crystal	system	theory	remark	E_rel of the parent crystal (reference: bulk monoclinic P21/c) [meV per cation]
vacuum-separated HfO2 (001) slab containing 6 cation planes and constructed from the non-centrosymmetric orthorhombic structure (space group Pca2_1)	polar axis c, with 2 × (O added as a peroxide) on each face per 26 Å² cell, faces named by its polarization as cut	one-shot HSE06 on r²SCAN+rVV10 orbitals and geometries	not checked against measurements	71.9